DFT results

When Hg$_3$GeF$_6$ (#12) is calculated with r2SCAN, the computed Kane energy parameter of the lowest vertical band-to-band transition is 4.45 eV.
We ran r2SCAN+rVV10 on Br3F (Cm) and found that its computed Kane energy parameter of the lowest vertical band-to-band transition is 0.06 eV.